Simulation summary

PBEsol (partly with r2SCAN force constants) + T-matrix and Boltzmann transport run on α-beryllia, carbon dopant on a beryllium site, charge -2, C relaxed off the site, like an interstitial beside a vacancy, no free-carrier scattering, averaged over directions (remark: the same calculation in r2SCAN missed its lab check on dopants that give free carriers; the defect's scattering is probably a little low) finished: threshold defect concentration (10% decrease in lattice thermal conductivity κ_lat, 300 K) = 4e+18 per cm³, threshold defect concentration (50% decrease in lattice thermal conductivity κ_lat, 300 K) = 4.5e+19 per cm³
r2SCAN run on non-crystalline In–Ga–Zn oxide with [In]:[Ga]:[Zn] = 3:1:1, In atom (bonded to 6 O; 2.11 Å from the defect) at an O vacancy (charge +2; the missing O was bonded to 2 In and 1 Ga; nearest metals Ga at 1.7 Å, In at 2.1 Å, In at 2.3 Å, In at 3.2 Å and Ga at 3.3 Å) (remark: not checked against measurements; a learned potential made the glass; without the cell's charged background, about 0.2 eV higher per unit of positive charge; with the core hole its sign may differ) finished: In 1s binding energy shift in the initial-state approximation, relative to the In mean in the pristine film = 0.66 eV, In 1s binding energy shift in the initial-state approximation, relative to the same atom without the defect = 0.41 eV
HSE06 run on O vacancy in the vicinity of the a-SiO2/a-La2O3 interface, 1.8 Å into the amorphous La2O3 from interface 1, at a site bonded to 4 La (remark: one site in one model; a metastable level; the glass itself may hold the carrier; a nearby site is lower; a lower state of another sort isn't counted; this method missed its lab check; includes rebonding) finished: E − EV of amorphous La2O3 for the vertical +1 → 0 transition = 4.89 eV, E(q = 0, geometry of q = +1) − E(q = 0, relaxed geometry) = 0.71 eV, E − EV of amorphous La2O3 for the vertical 0 → +1 transition = 3.30 eV, E(q = +1, geometry of q = 0) − E(q = +1, relaxed geometry) = 0.88 eV, ΔQ (+1/0) = 7.0 amu^½ Å
harmonic transition-state theory on r2SCAN+rVV10//rev-vdW-DF2 run on Si2H6* → SiH3SiH2* + H* on Ru(0001) already carrying 5.9 × 10¹⁴ Cl adatoms/cm², 1.02 nm² cell (remark: the same calculation in rev-vdW-DF2 missed its lab check on clean surfaces' barriers) finished: log10 of the reactive sticking coefficient at 300 °C, neglecting site blocking by the layer = 0.0
r2SCAN run on amorphous indium gallium oxide with an atomic In:Ga ratio of 1:2, In atom (bonded to 6 O; to 5 O without the defect; 3.68 Å from the defect) at an O vacancy (charge 0; the missing O was bonded to 1 In and 2 Ga; nearest metals Ga at 1.5 Å, In at 1.9 Å, Ga at 2.4 Å, In at 3.2 Å and Ga at 3.6 Å) (remark: such values missed their lab check, which had only other elements; a learned potential made the glass) finished: C_Q(¹¹⁵In) = 259 MHz, ηQ = 0.63
PBEsol on r2SCAN geometries run on iridium monosilicide (Pnma), Cu impurity, rich limits set by the pure elements or spontaneous vacancies, ignoring other compounds (remark: the same calculation in r2SCAN missed its lab check) finished: Ir-rich equilibrium activation enthalpy of diffusion via V_Si, with its most stable site as the zero of energy = 3.13 eV, activation energy for Si-vacancy-mediated diffusion at equilibrium under Si-rich conditions, referenced to the most stable site = 7.50 eV
r2SCAN run on palladium in place of an tantalum atom in amorphous TaB2, mean over sites (remark: not checked against measurements; a learned potential made the glass; only 2 sites gave a value; sites were chosen for an easy hop of the host's atom) finished: solute–vacancy binding energy for an adjacent Ta vacancy (positive = attraction) = 0.10 eV, vacancy-hop activation energy relative to Ta self-diffusion (migration barrier difference minus binding energy) = -1.88 eV
harmonic transition-state theory on optB88-vdW//rev-vdW-DF2 run on CO* -> C* + O* on Al-terminated Ni2Al3(10-11) (remark: the same calculation in rev-vdW-DF2 missed its lab check on barriers) finished: log10 k_fwd (s⁻¹) at 200 °C = 8.2, log10 k_fwd (s⁻¹) at 300 °C = 9.0, log10 k_fwd (s⁻¹) at 400 °C = 9.6, log10 of the reverse rate constant in s⁻¹ at 300 °C, per site at unit coverages = -13.1, log10 of the reaction probability per incident gas molecule at 300 °C = 0.0
HSE06 run on wurtzite AlN (P63mc), interstitial Al, net spin 1 μB at charge 0 and 0 μB at charge -1, in a metastable form at charge -1 finished: acceptor level (0/-) above Ev = 5.26 eV, acceptor level (0/-) below Ec = 0.34 eV
PBEsol on r2SCAN geometries run on Li on Ru's site in amorphous Ru50Ti50, mean over sites (remark: not checked against measurements; a learned potential made the glass) finished: substitution energy with bulk Li and bulk Ru as reference states = 0.95 eV
r2SCAN on HSE06 geometries run on α-aluminium oxide (R-3c), complex formed by a silicon dopant on an aluminum site and a zirconium dopant on an aluminum site, charge -1, spin 1/2, about C1 symmetry (remark: this charge is never the stable one) finished: total spin-up minus spin-down population of the Al atoms = 0.06 electrons, total spin-up minus spin-down population of the O atoms = 0.30 electrons, total spin-up minus spin-down population of the Si atoms = 0.02 electrons, total spin-up minus spin-down population of the Zr atoms = 0.61 electrons
LAK on r2SCAN geometries run on amorphous In-Ga-Zn oxide (In:Ga:Zn = 2:1:2), O atom (bonded to 2 In and 2 Zn; 3.34 Å from the defect) at an O vacancy (charge +2; the missing O was bonded to 1 In and 3 Zn; nearest metals Zn at 1.9 Å, Zn at 2.4 Å, Zn at 2.4 Å, In at 2.6 Å and Zn at 3.1 Å) (remark: such values missed their lab check; a learned potential made the glass) finished: ¹⁷O quadrupolar coupling constant C_Q = 2.80 MHz